Calculated properties

Task: estimate the DFT (PBEsol) result for hexagonal AgInSn2 (P-6m2, #187) (-1% strain applied along the [11-20] axis).
Answer: theoretical E_gap 0.00 eV